First-principles data

Mg3W7N12 in #148 by G₀W₀@HSE06 with spin-orbit coupling => E_inv (G0W0, negative for inverted bands) -0.03 eV, G0W0 class margin 0.03 eV
ZnInSbTe in #160 by G₀W₀@HSE06 with spin-orbit coupling => E_inv (G0W0, negative for inverted bands) 1.02 eV, lasting inversion energy E_inv at the G_0W_0 level 1.02 eV
Pb6S5 in C2/m by G₀W₀@HSE06 with spin-orbit coupling => E_inv (G0W0, negative for inverted bands) -0.13 eV, G0W0 class margin 0.07 eV, lasting inversion energy E_inv at the G_0W_0 level -0.07 eV
Ga4SnSb2Se in #121 by G₀W₀@HSE06 with spin-orbit coupling => E_inv (G0W0, negative for inverted bands) 0.65 eV, G0W0 class margin 0.65 eV